Computed values

formula & symmetry & case & theory & remark & result \\
\hline
ordered Ru$_{2}$PdNiSi$_{2.5}$Ge$_{1.5}$ & Cm & - & GAM & doubtful: it includes the strain energy of another functional's geometry & energy of mixing from Ru2PdNiGe4 and Ru2PdNiSi4 in the Pm structure 24.40 meV/atom \\
TiFe$_{2}$Al$_{5}$ & I4/mmm & - & MACE-MPA-0 (machine-learned potential) & doubtful: it relaxed to a cell whose proportions differ from the given one's by over 8%; without LO-TO splitting & highest zone-center phonon frequency 378 cm-1 \\
iron indium sulfide (FeIn$_{2}$S$_{4}$) & I$\bar{4}$2m & neutral Fe vacancy defect, simulation box of 35 atoms & r²SCAN+rVV10 & - & net spin moment of the cell 18 μB; largest spin moment on one atom 3.587 μB \\
Sr$_{2}$ZnNAs & P2$_{1}$/m & - & DFT-PBEsol & - & mean electron effective mass 0.64 m_e \\
Mo$_{2}$Rh$_{2}$Pt$_{5}$ & C2/m & (001) face, 15.6 Å thick film & DFT-HSE06 & doubtful: it includes the strain energy of another functional's geometry & surface energy 3.07 J/m2 \\
1T-TiSe2 & P-3m1 & Mn substituting for Ti, 1 in 9 & HSE03 & - & net spin moment of the cell 3.68 μB; largest spin moment on one atom 3.798 μB \\
Nb5Mn4Ru & P4/mmm & - & r²SCAN+rVV10 & - & density of states within about 0.4 eV of the Fermi level 0.491 states/eV per atom \\
Pt2NiAl3 & R3m & In substituting for Al (site 1 of 3), 1 in 12 & DFT-r2SCAN & - & lattice constant a 4.076 Å; lattice constant c 21.00 Å; mean distance from the doped site to its 4 nearest neighbours 2.623 Å; change in volume per atom 2.035 % \\
Hf$_{3}$S$_{3}$Se$_{2}$Te & R3 & 2D slab, number of layers: 1 & HSE06+D3 & - & ionization energy 5.92 eV \\
Fe7Co2PtNi4 & P2/m & Pd substituting for Co, 1 in 4 & DFT-PBEsol & - & density of states within about 0.4 eV of the Fermi level 0.975 states/eV per atom; spin polarisation near the Fermi level -25.72 %; net spin moment of the cell 46.99 μB; largest spin moment on one atom 2.703 μB \\
Ti3In & Fm-3m & (110) surface, 4.6 Å film & AM05 & doubtful: it includes the strain energy of another functional's geometry & surface energy 1.63 J/m2 \\
W4C3 & I4/mmm & neutral C vacancy (site 2 of 2), 35-atom cell, C-rich & DFT-HSE06 & doubtful: it includes the strain energy of another functional's geometry & formation energy -0.40 eV \\
MgLa$_{2}$Ni$_{4}$Sb$_{3}$ & P$\bar{4}$m2 & neutral Sb vacancy defect (4-fold site), simulation box of 30 atoms & r²SCAN+rVV10 & - & density of states within about 0.4 eV of the Fermi level 0.694 states/eV per atom \\
rubidium tetrabromoaurate (RbAuBr$_{4}$) & P2$_{1}$/c & - & sX-LDA & - & theoretical band gap 2.05 eV \\
Ca2PdH4 & I4/mmm & Rh substituting for Pd, 1 in 5 & PBEsol+DMFT & - & largest lasting moment of a d shell in the paramagnet 0.366 μB; largest instantaneous moment of a d shell 1.033 μB \\
Ni3Sn & P63/mmc & - & DFT-r2SCAN & doubtful: the average over energy may be far from the value at the Fermi level itself, and can even change the other way & density of states within about 0.4 eV of the Fermi level 0.803 states/eV per atom \\